Computed values

amorphous In-Ga-Zn-O (In:Ga:Zn = 1:3:6), O atom (of those within 4 Å) whose 1s level changes most at an O vacancy holding one H (charge +1); HSE06 ΔSCF on r2SCAN geometries (remark: not checked against measurements; a learned potential made the glass; some sites include a lasting rearrangement of the glass); 1σ spread of the O 1s core-level binding-energy shift over 24 sites: 0.42 eV